First-principles data

crystal; system; theory; result
Ir(111), with a quarter layer of O in fcc hollows (2×2); etch step HF(g) → F (on 1 Ir) + H (on 1 O) (HF splitting its H-F bond, starting over Ir and O), surface area of 1.02 nm² per cell; r²SCAN+rVV10; "fluorine-hydrogen distance in the transition-state geometry, for the bond that breaks 1.06 Å; ν_imag of the transition state (lower bound) 339 cm^-1"
otherwise H-covered Si(110); reaction F* + H* → HF(g) (recombinative desorption) at two bonded surface atoms (Si-F and Ge-H), 1.25 nm² cell; r²SCAN+rVV10; "saddle-point distance R(F···H) of the bond formed in the reaction 1.11 Å; saddle-point distance R(Ge···H) of the bond broken in the reaction 1.97 Å; saddle-point distance R(Si···F) of the bond broken in the reaction 1.91 Å; transition-state ν_imag (lower bound) 672 cm^-1"